Calculated properties

NiSeO3 (space group Pnma), (100) surface, 11.7 Å film | HISS (remark: not the ground state) | conduction band minimum below the vacuum level: 3.81 eV
Rh₃In (space group #59), (100) surface, 9.0 Å slab | r2SCAN+D3(BJ) | work function: 4.75 eV
tetragonal ADA (H₆AsNO₄), phosphorus on the nitrogen site, 1 in every 4 substituted | r²SCAN | energy of substitution: 3.12 eV
Sc4BiTe2Se (space group P2/m) | HSE | density of states N(E) averaged over approximately EF ± 0.4 eV: 0.450 states/eV per atom
A-site-ordered perovskite EuCu₃Mn₄O₁₂, bismuth on the manganese site, 1 in every 8 substituted | r²SCAN (remark: not the ground state; doubtful) | energy of substitution: 4.20 eV
Ag₂Te₃ (space group #71), (001) surface, 9.9 Å slab | r²SCAN (remark: doubtful) | density of states N(E) averaged over approximately EF ± 0.2 eV: 0.213 states/eV per atom
WPt₉Cu₂ (space group #123), iron on the copper site, 1 in every 8 substituted | r2SCAN+rVV10 | density of states N(E) averaged over approximately EF ± 0.4 eV: 0.821 states/eV per atom | spin polarization near EF: -0.13 % | maximum local spin moment: 3.610 μB
CuC₄N₂H₄Cl₂, cadmium on the copper site in a sheet, 1 in every 4 substituted | HSEsol | conduction band minimum below the vacuum level: 3.86 eV
La₂S₃ (space group #12) | HISS | theoretical band gap Eg: 3.35 eV; vs experimental value: La2S3 (phase not stated): band gap = 2.77 eV
Ta2Mo2CN (space group P-3m1), (10-10) surface, 13.4 Å film | GGA-PBEsol | work function: 3.85 eV
BaYBSe₄ (space group #11), chlorine on the selenium site (site 1 of 3), 1 in every 16 substituted | optB88-vdW | net spin magnetization integrated over the cell: 1 μB | maximum local spin moment: 0.307 μB
Sc2Te3 (space group R-3c), (0001) surface, 13.2 Å film | LDA | VBM depth below vacuum: 5.64 eV
Ta₄Ir₅ (space group #139), palladium on the iridium site (next to 6 Ir and 6 Ta), 1 in every 15 substituted | r²SCAN | energy of substitution: 0.96 eV
Sb₃AsTe₃ (space group #12), neutral tellurium antisite on the antimony site (site 3 of 3), 42 atoms per supercell, pure elements as reference | MACE-MPA-0 (machine-learned potential) (remark: doubtful: it includes the strain energy of another functional's geometry) | formation enthalpy: 0.72 eV
Zr₃TiMoC₅ (space group #8), neutral interstitial boron atom, 30 atoms per supercell, pure elements as reference | rev-vdW-DF2 (remark: doubtful: it includes the strain energy of another functional's geometry) | formation enthalpy: 1.20 eV
CaC₄O₄ (space group #141), neutral carbon vacancy (3-fold site), 36-atom supercell | GGA-PBEsol | net spin magnetization integrated over the cell: 2 μB | maximum local spin moment: 0.607 μB